rev-vdW-DF2 run on the reaction Al(C2H5)3Br* → Al(C2H5)3* + Br* on Al-terminated γ-TiAl(110) finished: dTS(Al-Br), breaking bond = 3.40 Å, absolute value of the transition-state imaginary frequency, frozen slab = 42 cm-1, total net Bader charge of the adsorbed species in the TS geometry = -0.88 e, zero-point energy correction to the forward activation energy = 0.00 eV
rev-vdW-DF2 run on the reaction Al(C2H5)Br* → Al(C2H5)* + Br* on Al/Sc-terminated Al3Sc(111) finished: dTS(Al-Br), breaking bond = 3.30 Å, absolute value of the transition-state imaginary frequency, frozen slab = 27 cm-1, total net Bader charge of the adsorbed species in the TS geometry = -0.38 e, zero-point energy correction to the forward activation energy = -0.01 eV
rev-vdW-DF2 run on dissociation of adsorbed AlBrI₂ into AlI₂* and Br* on Al-terminated Al₃Ta(110) finished: dTS(Al-Br), breaking bond = 4.88 Å, absolute value of the transition-state imaginary frequency, frozen slab = 12 cm-1, total net Bader charge of the adsorbed species in the TS geometry = -1.16 e, zero-point energy correction to the forward activation energy = -0.01 eV
rev-vdW-DF2 run on the reaction AlH(CH3)2Br* → AlH(CH3)2* + Br* on Al-terminated Al3Ti(110) finished: dTS(Al-Br), breaking bond = 3.32 Å, absolute value of the transition-state imaginary frequency, frozen slab = 72 cm-1, total net Bader charge of the adsorbed species in the TS geometry = -1.44 e, zero-point energy correction to the forward activation energy = -0.03 eV
rev-vdW-DF2 run on surface reaction AlBr(ads) → Al(ads) + Br(ads) on Mo(321) finished: dTS(Al-Br), breaking bond = 3.20 Å, absolute value of the transition-state imaginary frequency, frozen slab = 28 cm-1, total net Bader charge of the adsorbed species in the TS geometry = 0.02 e, zero-point energy correction to the forward activation energy = 0.00 eV